DFT results

Formula	Symmetry	System	Functional	Remark	Result
PtIn2	Fm-3m, No. 225	iron-for-indium substitution (Fe_{In}), substituted fraction x = 1/16	HSE06	doubtful	total magnetization of the cell 3.176 μ_B
NiBiAsO5	P-1, No. 2	silver-for-nickel substitution (Ag_{Ni}), substituted fraction x = 1/4	optB88-vdW	-	total magnetization of the cell 7 μ_B; largest on-site spin moment 1.609 μ_B